formula, system, method, remark, band position (harmonic approximation) [1/cm]
β-phase Si3N4 (0001) surface with areal densities of 6.0 NH2/nm² and 6.0 NH/nm², "band of the rock of NH2 bonded to Si (the 2nd highest in wavenumber of 3 such; one mode per cell) at the reacting site after the step N-H* + Hf(NMe2)4 → N-Hf(NMe2)3* + HNMe2, computational cell 1.5 nm² in area", DFT-PBEsol, "such values missed their lab check in r2SCAN+rVV10; the product may have lower forms; less sure, as it couples to atoms that were held", 827